Simulation summary

With HSE06, we obtain for tetragonal Ni₆GaSb [P4/mmm] a largest sphere-integrated Ni moment magnitude of 0.85 Bohr magnetons. With HSE06, we obtain for orthorhombic Ni₂AlO₂(BO₃) [Pbam] a largest sphere-integrated Ni moment magnitude of 1.70 Bohr magnetons and a largest sphere-integrated O moment magnitude of 0.12 Bohr magnetons.